rev-vdW-DF2 gives few-layer WS2 (N = 3, stacking order AbA BcB AbA) (bottom-up stacking notation, uppercase anions, clamped-ion calculation in an external out-of-plane field D/ε0 (up is positive)) (remark: not checked against measurements) a calculated E_gap under a -2 V/nm applied field of 1.097 eV, a calculated E_gap under a -1 V/nm applied field of 1.182 eV, a calculated E_gap under a -0.4 V/nm applied field of 1.209 eV, a calculated E_gap under a 0 V/nm applied field of 1.215 eV, a calculated E_gap under a 0.4 V/nm applied field of 1.209 eV and a calculated E_gap under a 1 V/nm applied field of 1.182 eV. B2GP-PLYP-D3(BJ)//ωB97X-D3(BJ) predicts that the gas-phase electron-impact dissociative ionization Zn(OAc) + e⁻ → Zn⁺ + OAc + 2e⁻ (remark: not checked against measurements) has a thermochemical threshold at 0 K of 11.34 eV. LAK on r²SCAN geometries gives a Ga atom (bonded to 4 O at 1.82 to 1.88 Å) in amorphous InGaZnO4 (defect-free, quenched sample 4) (remark: such values missed their lab check; a learned potential made the glass) a ⁷¹Ga quadrupolar coupling constant C_Q of 16.2 MHz. ωB97M-V//r²SCAN+rVV10 predicts that the reaction C3H9OSi* + H* → C3H10OSi at a full inhibitor layer of (dimethylamino)trimethylsilane (bound by SiMe3(NMe2) + H* → SiC3H9* + C2H7N; 2.7 per nm²) on amorphous MoO3 with 4.1 OH/nm² (model of the native oxide on Mo) (simulation cell cross-section 1.46 nm²) (remark: r2SCAN+rVV10 missed its lab check on layers' densities and losses; one patch of a glass that a learned potential made) has a reaction energy to the adsorbed products of 0.56 eV, an energy of reaction to the separated products of 1.19 eV and a reaction energy for desorption of the gaseous product of 0.63 eV. DFT (PBEsol) predicts that the band of the umbrella of SiH3 bonded to Si (one mode per cell) at the reacting site after the step Si2H6(g) → Si2H5* + H* (at neighbouring atoms of two dimers in one row (bare Ge and bare Ge)) on clean Ge(001)-2×1 (2.6 nm² cell) (remark: not checked against measurements; the product may have lower forms; rough, from few k-points) has an IR intensity per cell summed over both in-plane directions of 550 km/mol. DFT (r2SCAN) gives Al on Hf's site next to F on O's site in monoclinic HfO2 (P21/c) (charge 0, on the O site with 3 Hf at 2.04 to 2.14 Å, atom: F with 2 Hf at 2.16 to 2.24 Å, 1 Al at 2.36 Å and 5 O at 2.57 to 2.79 Å, part of the defect) a F Bader charge q (ground state) of -0.81 e. r²SCAN+rVV10 predicts that copper (111) surface, bare before adsorption, with 9.1 × 10¹⁴ O atoms/cm² adsorbed (0.66 nm^2 surface supercell) (remark: a rebuilt layer, which a real surface needn't reach; this method missed its lab check on level shifts) has an electronic work function of 4.80 eV and a work function change relative to the unmodified surface of -0.14 eV. scalar-relativistic PBE0 predicts that the isolated neutral Rb–Ru diatomic system (lowest-lying state found, unrestricted orbitals) (remark: unlike r2SCAN's) has a net number of unpaired electrons at 0.35 Å of 3 and a net number of unpaired electrons at 2.2 Å of 1. LAK on r²SCAN geometries predicts that a Ga atom (bonded to 4 O; 3.37 Å from the defect) at interstitial H (charge -1; as H on metal; nearest metals Zn at 1.6 Å, Zn at 2.7 Å, Zn at 2.8 Å, Zn at 3.0 Å and Zn at 3.2 Å) in Ga-Zn-O in the amorphous phase (Ga:Zn at. ratio 1:5) (remark: such values missed their lab check; a learned potential made the glass; usually not the lowest form at this charge; includes a lasting rearrangement of the glass) has a ⁷¹Ga quadrupolar coupling constant C_Q of 15.7 MHz. B3LYP-D4/C-PCM gives the transition state in the aqueous oxidation of the Ge-Si bond of GeH(SiH3)2-SiH3 (a cluster model of SiGe) by peracetic acid (3 further explicit waters, etchant at 1 mol/L, one-step oxidation; at this point: Ge-O forms, Si-O forms, Ge-Si breaks, O-O breaks and H transfer) a Ge(central)–Si(leaving) bond length of 2.502 Å, a magnitude of the unstable-mode frequency of 482 1/cm, an internuclear distance of the nascent Ge–O bond of 2.665 Å and a bond angle between the attacking and departing groups of 42 deg. LAK + Boltzmann transport with a constant mean free path gives orthorhombic TiCuGe (Pnma) (r²SCAN meta-GGA geometry, axes labelled c, a, b from longest to shortest) (remark: the same calculation in r2SCAN missed its lab check) a 295 K Hall concentration (unsigned, from the mean Hall coefficient) of 2.58 ×10²² cm⁻³ and a Hall mobility μH at 295 K per nanometer of mean free path of 1.24 cm²/Vs. transition-state theory on r²SCAN+rVV10 predicts that the reaction O-H* + HfCl4 → O-HfCl3* + HCl at a full inhibitor layer of 3-hexyne (bound by hexyne + H* → C6H11*; 2.7 per nm²), less one molecule per cell, on amorphous TiO2 surface bearing 4.1 OH groups per nm² (lateral cell area 1.46 nm², under 10 Pa of gas) (remark: not checked against measurements; an unconfirmed saddle; one patch of a glass that a learned potential made; with estimated vibrations) has an Arrhenius activation energy of the reaction from the adsorbed state at 250 °C of 0.98 eV, a base-10 logarithm of the Arrhenius A factor for reaction from the adsorbed precursor state in s⁻¹ at 250 °C of 13.1, a decadic logarithm of the rate coefficient in s⁻¹ for reaction out of the adsorbed state at 250 °C of 3.6 and a log10 of the reaction probability at 250 °C of 0.0. scalar-relativistic r²SCAN predicts that the isolated neutral Tc–Tl diatomic system (Φ = V/VC, with VC the bare-nucleus Coulomb repulsion, lowest electronic state found) (remark: not checked against measurements; r2SCAN's free Tc atom has a configuration that isn't the lowest in CCSD(T); lacks spin-orbit coupling, which matters here) has a screening function φ(1.8 Å) of 0.000337, a screening function φ(2 Å) of 0.000105, a screening function φ(2.2 Å) of -9.2e-06 and a screening function φ(2.4 Å) of -5.82e-05. DFT (LDA) predicts that a bilayer of α-In2Se3 (fourfold side up) on α-In2Se3 (fourfold side down) in AbBcA BaCcB stacking (under a vertical pressure of 8 GPa, sites lettered from the bottom, anions in capitals) (remark: not checked against measurements; rough, as the gap is nearly or fully closed; a layer's own planes slip at some shifts, so it may keep its form only by symmetry; the stacking is a saddle in r2SCAN+rVV10 once the layers' own planes may shear) has a VB edge position relative to E_vac on the upper side of -4.586 eV and an EC − E_vac,top of -4.585 eV. r²SCAN+rVV10 predicts that one He atom in a-C:H (36 at.% H, C96H54) (lowest-energy solute site in one amorphous cell, centred 2.92 Å from the nearest atom of the solute-free host, minimum solute–host separation r(He–H) = 2.92 Å) (remark: not checked against measurements; the glass is a bond-switching model) has a gas insertion energy E_ins (w.r.t. the free gas, negative for binding) of -0.05 eV and a solution-energy zero-point correction ΔE_ZPE of 0.01 eV. r²SCAN+rVV10//rev-vdW-DF2 predicts that CH3C(CH2)NCCHN/δ-Ni2Si(100) (Ni-terminated, axes b < a < c) (remark: the same calculation in rev-vdW-DF2 missed its lab check) has a formation energy relative to CH4(g), NH3(g) and H2(g) of 6.73 eV.